Au$_{2}$P$_{4}$Sr$_{3}$ in C2/m was studied in r2SCAN, where its reflectance dip wavelength equals 400 nm and its dip reflectance equals 34 %.

Co$_{3}$La$_{6}$Zn in P2$_{1}$/m was studied in r2SCAN, where its La 5d orbital occupancy per atom equals 2.4, its E$_{F}$-referenced center of mass of the occupied La 5d partial DOS equals -1.48 eV, its La 4f orbital occupancy per atom equals 0.2, its E$_{F}$-referenced center of mass of the occupied La 4f partial DOS equals -1.25 eV, its Co 3d orbital occupancy per atom equals 7.9 and its E$_{F}$-referenced center of mass of the occupied Co 3d partial DOS equals -1.71 eV.